bixbyite In2O3 (Ia-3), N on O's site next to Zn on In's site, charge +4, C1 symmetry | HSE06 at r²SCAN's lattice (remark: the defect has a further local mode, which wasn't calculated) | average distance between the defect N atom and 2 neighboring O atoms 1.232 Å
HfZrO4 (Pc), N on O's site next to Si on Hf's site, polar orthorhombic phase, Hf and Zr in alternate (001) planes, charge +3, at a 3-fold site of O, C1 symmetry | r2SCAN | average distance between the defect N atom and 2 neighboring O atoms 1.461 Å | average distance between the defect Si atom and 2 neighboring O atoms 1.705 Å | total spin magnetic moment 0 μ_B